| crystal | case | theory | remark | result |
|---|---|---|---|---|
| a-SiO₂ (4.1 OH/nm²) | band of the Si-O stretch of OH bonded to Si (mixed with the motion of the slab's own bonds; one mode per cell) at the reacting site before the step O-H* + O-SiCl3* → (O)2SiCl2* + HCl (earlier: SiCl4 binds at O-H and loses Cl as HCl), 1.5 nm² cell | rev-vdW-DF2 | such values missed their lab check in r2SCAN+rVV10; one small patch, and a learned potential made the glass | ν̃_harm 904 cm-1 |
| gas-phase DEA pathway from S(NH₂)₂ to the fragment anion NH₂⁻ and its neutral counterpart H₂NS | - | PBE0-D3(BJ)//ωB97X-D3(BJ) | not checked against measurements | thermodynamic energy threshold E_thr at 0 K 1.94 eV |
| gaseous Ta(NMe2)3 | - | PBE0-D3(BJ) | - | dipole moment 0.00 D; HOMO level -3.54 eV; computed HOMO–LUMO gap 3.23 eV; zero-point vibrational energy 643.3 kJ/mol; standard molar entropy S°_m(298 K) 520 J/(mol K); calculated harmonic wavenumber of the strongest IR absorption band 2988 cm-1 |
| the gas-phase dissociation ZnMe(SiH3)⁺ → Zn(SiH3) + CH3⁺ | - | ωB97M-V//ωB97X-D3(BJ) | not checked against measurements | dissociation energy at 0 K 4.13 eV |